Computed values

Formula, Functional, Remark, "ΔG of adsorption at 200 °C and a pressure of 10 Pa, harmonic adsorbate model [eV]", "ΔG of adsorption at 300 °C and a pressure of 10 Pa, harmonic adsorbate model [eV]", "ΔG of adsorption at 400 °C and a pressure of 10 Pa, harmonic adsorbate model [eV]"
AlH₂Cl/θ-CuAl₂(001) (Al-terminated), optB88-vdW//rev-vdW-DF2, the same calculation in rev-vdW-DF2 missed its lab check on binding energies, -0.45, -0.19, 0.06
adsorbed Ni(PF₃)₄ on Ni/Si-terminated NiSi(111), r2SCAN+rVV10//rev-vdW-DF2, the same calculation in rev-vdW-DF2 missed its lab check on binding energies, 0.74, 1.02, 1.29
adsorbed Ta(CH₃)₃Cl₂ on ε-TaN(10-11) (N termination), optB88-vdW//rev-vdW-DF2, "the same calculation in rev-vdW-DF2 missed its lab check on binding energies; some starts fell apart, so it may be short-lived", -1.89, -1.56, -1.23
RhCl(CO)₂ adsorbed on Si-terminated MnP-type RhSi(011) (axes b < a < c), r2SCAN+rVV10//rev-vdW-DF2, the same calculation in rev-vdW-DF2 missed its lab check on binding energies, -2.40, -2.11, -1.83
BI₃/Mo(321), RPBE//rev-vdW-DF2, "the same calculation in rev-vdW-DF2 missed its lab check on binding energies; an adsorbate has partly split; some starts fell apart, so it may be short-lived", 0.47, 0.71, 0.95
NH₃/Ir(111), rev-vdW-DF2, this method missed its lab check on binding energies, -0.14, 0.08, 0.30
adsorbed SiH₂I₂ on silicon-terminated MoSi₂(10-11) (hexagonal polymorph), rev-vdW-DF2, this method missed its lab check on binding energies, 0.65, 0.90, 1.15
"surface-bound Pt(CH₂CHCH₂)₂ on PtSi (011) in the b < a < c axis setting, Si-terminated", optB88-vdW//rev-vdW-DF2, the same calculation in rev-vdW-DF2 missed its lab check on binding energies, -2.53, -2.25, -1.97